## rutile (O2Ti), Al_Ti-F_O, charge -1, spin 1/2, about C1 symmetry, nucleus: Ti with 6 O at 1.88 to 2.06 Å, 2.89 Å from the atom with the most spin
DD-PBE0 on HSE06 geometries results
remark: not checked against measurements
e²qQ/h of ⁴⁷Ti: 17.3 MHz